DFT results

Ge1 Pt3 Si3 Ti1 (Pm), neutral Si-site vacancy (next to 5 Pt, 2 Si and 1 Ti), 32-atom cell, from the pure elements
functional: PET-OMat-S (machine-learned potential)
formation energy E_f: 0.8 eV

ScInO3 (R3), Ge substituting for In (site 1 of 2), 1 in 8
functional: r²SCAN+rVV10
remark: doubtful: it includes the strain energy of another functional's geometry
substitution energy E_sub: 2.3 eV

BaAu2Ga2 (I4/mmm), (100) surface, 9.1 Å film
functional: r²SCAN+D3(BJ)-ATM+SOC
work function Φ: 3.6 eV

B2 Rh5 Sc2 Si1 (P4/mbm), Ge-for-Si substitution, 1 in 4
functional: DFT (r2SCAN)
cell length a: 9.111 Å
unit-cell parameter c: 3.117 Å
⟨d⟩ from the doped site to its 8 NNs: 2.602 Å
lattice volume change on a per-atom basis: 0.522 %

I4 Pb1 Tl2 (C2/m)
functional: DFT-PBEsol
calculated E_g^dir: 2.035 eV

Cs1 F6 Hg1 Rb1 (P3m1), neutral Li in an interstitial position, 27-atom cell
functional: DFT (r2SCAN)
electronic DOS in a window of about ±0.4 eV centered on the Fermi energy: 0.583 states/eV per atom

Cu3 Ni1, slab cut parallel to the (001) plane, about 13 Å thick ({10-10} on the underlying hexagonal axes), with Ag for the outermost Cu
functional: DFT (r2SCAN)
electronic DOS in a window of about ±0.2 eV centered on the Fermi energy: 0.415 states/eV per atom

Al4 Pd2 Sc3 (P-6)
functional: optB88-vdW
electronic DOS in a window of about ±0.4 eV centered on the Fermi energy: 0.446 states/eV per atom